Computed values

gas-phase ligand exchange Rh(hfac)(CO)2 + Zn(C2H5)2 → Rh(C2H5)(CO)2 + Zn(C2H5)(hfac), hfac: hexafluoroacetylacetonate by transition-state theory with Eckart tunneling on PW6B95-D3(BJ)//ωB97X-D3(BJ) (remark: not checked against measurements) → decadic logarithm of the reaction rate constant in cm³ per molecule per second at 100 °C in the high-pressure limit -18.6, decadic logarithm of the reaction rate constant in cm³ per molecule per second at 200 °C in the high-pressure limit -18.1, decadic logarithm of the reaction rate constant in cm³ per molecule per second at 300 °C in the high-pressure limit -17.8, decadic logarithm of the reaction rate constant in cm³ per molecule per second at 400 °C in the high-pressure limit -17.5
gas-phase oxidative addition of Si2H6 to RhH(PF3)3 to form RhH(SiH3)2(PF3)3 by transition-state theory with Eckart tunneling on r2SCAN-D4//ωB97X-D3(BJ) (remark: the same calculation in ωB97M-V missed its lab check on rates; overstated, as the saddle lies below the reactants; may be far slower at low pressure) → decadic logarithm of the reaction rate constant in cm³ per molecule per second at 100 °C in the high-pressure limit -14.6, decadic logarithm of the reaction rate constant in cm³ per molecule per second at 200 °C in the high-pressure limit -14.7, decadic logarithm of the reaction rate constant in cm³ per molecule per second at 300 °C in the high-pressure limit -14.7, decadic logarithm of the reaction rate constant in cm³ per molecule per second at 400 °C in the high-pressure limit -14.8
gas-phase oxidative addition of PH3 to RhCl3 to form RhH(PH2)Cl3 by transition-state theory with Eckart tunneling on ωB97M-V//ωB97X-D3(BJ) (remark: this method missed its lab check on rates; a ground state's spin is unsure; spin-contaminated; a lower saddle may exist; overstated, as the saddle lies below the reactants; may be far slower at low pressure; the pair may be trapped as a complex) → decadic logarithm of the reaction rate constant in cm³ per molecule per second at 100 °C in the high-pressure limit -12.1, decadic logarithm of the reaction rate constant in cm³ per molecule per second at 200 °C in the high-pressure limit -12.3, decadic logarithm of the reaction rate constant in cm³ per molecule per second at 300 °C in the high-pressure limit -12.4, decadic logarithm of the reaction rate constant in cm³ per molecule per second at 400 °C in the high-pressure limit -12.5
the gas-phase abstraction Al(CH3CH(CH3)O)(CH3)2 + CF3 → Al(CH3CH(CH3)O)(CH2)(CH3) + CHF3 by transition-state theory with Eckart tunneling on PW6B95-D3(BJ)//ωB97X-D3(BJ) → decadic logarithm of the reaction rate constant in cm³ per molecule per second at 100 °C in the high-pressure limit -18.5, decadic logarithm of the reaction rate constant in cm³ per molecule per second at 200 °C in the high-pressure limit -17.9, decadic logarithm of the reaction rate constant in cm³ per molecule per second at 300 °C in the high-pressure limit -17.5, decadic logarithm of the reaction rate constant in cm³ per molecule per second at 400 °C in the high-pressure limit -17.2
bimolecular gas-phase insertion step GeH2 + RhH(CO)4 → Rh(GeH3)(CO)4 by transition-state theory with Eckart tunneling on PW6B95-D3(BJ)//ωB97X-D3(BJ) (remark: the same calculation in ωB97M-V missed its lab check on rates; a lower saddle may exist; overstated, as the saddle lies below the reactants; may be far slower at low pressure) → decadic logarithm of the reaction rate constant in cm³ per molecule per second at 100 °C in the high-pressure limit -9.5, decadic logarithm of the reaction rate constant in cm³ per molecule per second at 200 °C in the high-pressure limit -9.6, decadic logarithm of the reaction rate constant in cm³ per molecule per second at 300 °C in the high-pressure limit -9.9, decadic logarithm of the reaction rate constant in cm³ per molecule per second at 400 °C in the high-pressure limit -10.3
gas-phase VOCl3 + (CH3)2NNH2 ⟶ VO(CH3N(CH3)NH)Cl2 + HCl by transition-state theory with Eckart tunneling on PW6B95-D3(BJ)//ωB97X-D3(BJ) (remark: the same calculation in ωB97M-V missed its lab check on rates; overstated, as the saddle lies below the reactants) → decadic logarithm of the reaction rate constant in cm³ per molecule per second at 100 °C in the high-pressure limit -14.9, decadic logarithm of the reaction rate constant in cm³ per molecule per second at 200 °C in the high-pressure limit -15.1, decadic logarithm of the reaction rate constant in cm³ per molecule per second at 300 °C in the high-pressure limit -15.2, decadic logarithm of the reaction rate constant in cm³ per molecule per second at 400 °C in the high-pressure limit -15.2
homogeneous gas-phase protolytic reaction between Ti(OH)I3 and H2O producing Ti(OH)2I2 and HI by transition-state theory with Eckart tunneling on ωB97M-V//ωB97X-D3(BJ) (remark: this method missed its lab check on rates; a structure keeps a stray imaginary mode) → decadic logarithm of the reaction rate constant in cm³ per molecule per second at 100 °C in the high-pressure limit -17.8, decadic logarithm of the reaction rate constant in cm³ per molecule per second at 200 °C in the high-pressure limit -16.9, decadic logarithm of the reaction rate constant in cm³ per molecule per second at 300 °C in the high-pressure limit -16.2, decadic logarithm of the reaction rate constant in cm³ per molecule per second at 400 °C in the high-pressure limit -15.7
homogeneous gas-phase protolytic reaction between W(CH3)5(NH2) and NH3 producing W(CH3)4(NH2)2 and CH4 by transition-state theory with Eckart tunneling on PW6B95-D3(BJ)//ωB97X-D3(BJ) (remark: the same calculation in ωB97M-V missed its lab check on rates) → decadic logarithm of the reaction rate constant in cm³ per molecule per second at 100 °C in the high-pressure limit -22.8, decadic logarithm of the reaction rate constant in cm³ per molecule per second at 200 °C in the high-pressure limit -21.3, decadic logarithm of the reaction rate constant in cm³ per molecule per second at 300 °C in the high-pressure limit -20.2, decadic logarithm of the reaction rate constant in cm³ per molecule per second at 400 °C in the high-pressure limit -19.4